First-principles data

ordered SnS0.2Te0.8 (R-3m), constrained to the Ge5STe4 lattice / TASK / density of states N(E) averaged over approximately EF ± 0.2 eV: 0.074 states/eV per atom
Cr2Nb2C3 (C2/m) / BLYP / density of states N(E) averaged over approximately EF ± 0.2 eV: 0.546 states/eV per atom
SrCaAu2Ga2 (P-3m1), -1% uniaxial strain along [0001] / OFR2 (remark: doubtful: the k-mesh, or the interpolation on it, may be too coarse) / density of states N(E) averaged over approximately EF ± 0.2 eV: 0.548 states/eV per atom
Ta5Al2C3 (R-3m), constrained to the Ta5Ga2C3 lattice / MS-PBEl / density of states N(E) averaged over approximately EF ± 0.2 eV: 0.215 states/eV per atom
BaRu3Cu2 (P6/mmm) / TM / density of states N(E) averaged over approximately EF ± 0.2 eV: 1.161 states/eV per atom
CoAg2CuIn2 (P3m1) / SOGGA / density of states N(E) averaged over approximately EF ± 0.2 eV: 0.654 states/eV per atom / spin polarization near the Fermi level: -45.51 % / maximum local spin moment: 0.787 Bohr magnetons
Tl2Se (P-3m1) / r²SCAN / density of states N(E) averaged over approximately EF ± 0.2 eV: 0.036 states/eV per atom / GH: 8.47 GPa / polycrystalline Young's modulus (Hill): 21.86 GPa / single-crystal elastic constant C11: 37.91 GPa / single-crystal elastic constant C12: 13.07 GPa / single-crystal elastic constant C13: 14.66 GPa
Mn6FeGaO2 (Fm-3m) / GGA-PBEsol (remark: doubtful: the run may have ended in a false, metastable or unconverged electronic or spin state) / density of states N(E) averaged over approximately EF ± 0.2 eV: 0.869 states/eV per atom / spin polarization near the Fermi level: -10.65 % / maximum local spin moment: 2.891 Bohr magnetons
Hf6CoTe2 (P-62m), constrained to the Hf6CoSe2 lattice / GGA-PBEsol / density of states N(E) averaged over approximately EF ± 0.2 eV: 0.509 states/eV per atom
Hf6CSb (R-3) / r²SCAN+SOC / density of states N(E) averaged over approximately EF ± 0.2 eV: 0.434 states/eV per atom
DyInCu3Au (R3m) / GGA-PBEsol (remark: doubtful) / density of states N(E) averaged over approximately EF ± 0.2 eV: 1.330 states/eV per atom
Sc3Fe2Au (P4/mmm) / GGA-PBEsol (remark: doubtful: the average over energy may be far from the value at the Fermi level itself, and can even change the other way) / density of states N(E) averaged over approximately EF ± 0.2 eV: 0.612 states/eV per atom
TiCuB (P-3m1), (0001) in-plane biaxial strain of -1.5% / MS-PBEl (remark: doubtful: the average over energy may be far from the value at the Fermi level itself, and can even change the other way) / density of states N(E) averaged over approximately EF ± 0.2 eV: 0.501 states/eV per atom
V4Mo3Ir2 (P-3m1), pressure: 8 GPa / LAK / density of states N(E) averaged over approximately EF ± 0.2 eV: 0.748 states/eV per atom
WRh2Al (P4/mmm), +2% biaxial strain in (100), no Poisson relaxation / SCAN / density of states N(E) averaged over approximately EF ± 0.2 eV: 0.271 states/eV per atom / mean magnitude of the group velocity on the Fermi surface: 6.802 10⁵ m/s / mean biaxial stress (tension positive): 11.63 GPa
V2S3 (R-3c) / r²SCAN (remark: doubtful: the average over energy may be far from the value at the Fermi level itself, and can even change the other way) / density of states N(E) averaged over approximately EF ± 0.2 eV: 0.614 states/eV per atom
SrMgAg5 (I-4m2), (001) in-plane biaxial strain of -1% / r²SCAN / density of states N(E) averaged over approximately EF ± 0.2 eV: 0.373 states/eV per atom / strain energy: 1.639 meV per atom / mean biaxial stress (tension positive): -1.295 GPa
ordered Ta0.5Nb0.5Mo4 (P4/m) / OFR2 / density of states N(E) averaged over approximately EF ± 0.2 eV: 0.497 states/eV per atom
Ni2AuSn (F-43m), constrained to the Ni2CuSn lattice / r²SCAN / density of states N(E) averaged over approximately EF ± 0.2 eV: 0.479 states/eV per atom / mean magnitude of the group velocity on the Fermi surface: 7.207 10⁵ m/s / maximum local spin moment: 0.000 Bohr magnetons
Sc2AuAl (P4/mmm), constrained to the Sc2AuIn lattice / vdW-DF3-opt1 / density of states N(E) averaged over approximately EF ± 0.2 eV: 0.678 states/eV per atom / mean magnitude of the group velocity on the Fermi surface: 3.572 10⁵ m/s
Pb3LaSe4 (Cmmm) / MS-B86bl / density of states N(E) averaged over approximately EF ± 0.2 eV: 0.368 states/eV per atom
Hf4Pd5In (P4/mmm) / HSE / density of states N(E) averaged over approximately EF ± 0.2 eV: 0.567 states/eV per atom
RePtS2Se2 (Cm) / HSE06+D3(BJ) / density of states N(E) averaged over approximately EF ± 0.2 eV: 0.475 states/eV per atom
Re3Fe2Ni2 (Imm2), pressure: 15 GPa / HSE / density of states N(E) averaged over approximately EF ± 0.2 eV: 0.478 states/eV per atom / spin polarization near the Fermi level: -1.12 % / maximum local spin moment: 3.028 Bohr magnetons
HfNb2WC3 (R3m) / GGA-PBEsol / density of states N(E) averaged over approximately EF ± 0.2 eV: 0.402 states/eV per atom
Ba2AuAg3Ge4 (P-4m2), pressure: 6 GPa / GGA-PBEsol / density of states N(E) averaged over approximately EF ± 0.2 eV: 0.458 states/eV per atom
W2Ru5 (R-3m), +2.4% biaxial strain in the (0001) plane / WC / density of states N(E) averaged over approximately EF ± 0.2 eV: 1.150 states/eV per atom
VB4 (Immm), constrained to the NbB4 lattice / optB88-vdW / density of states N(E) averaged over approximately EF ± 0.2 eV: 0.410 states/eV per atom
Co3Ni (P-6m2), +0.5% biaxial strain in the (0001) plane / DFT-LDA / density of states N(E) averaged over approximately EF ± 0.2 eV: 1.002 states/eV per atom / mean magnitude of the group velocity on the Fermi surface: 2.931 10⁵ m/s / spin polarization near the Fermi level: -60.55 % / maximum local spin moment: 1.526 Bohr magnetons / strain energy: 0.817 meV per atom / mean biaxial stress (tension positive): 2.449 GPa
YRh2GaGe (P4/nmm) / r²SCAN / density of states N(E) averaged over approximately EF ± 0.2 eV: 0.585 states/eV per atom
Ti3Ru5Al2 (P4/mmm), constrained to the Ti3Co5Al2 lattice / GGA-PBEsol (remark: doubtful) / density of states N(E) averaged over approximately EF ± 0.2 eV: 0.404 states/eV per atom
V (P6_3/mmc) / rev-vdW-DF2+SOC / density of states N(E) averaged over approximately EF ± 0.2 eV: 1.608 states/eV per atom